* amorphous SiO2 slab terminated with 2.1 O-Si(CH3)3 and 2.1 OH per nm² of surface, band of the bend of OH bonded to Si (mixed with the Si-O stretch of OH bonded to Si; motion of the slab's own bonds; one mode per cell), lateral cell size 1.5 nm²: GGA-PBEsol (remark: such values missed their lab check in r2SCAN+rVV10; one small patch, and a learned potential made the glass) harmonic vibrational wavenumber ν̃ 990 1/cm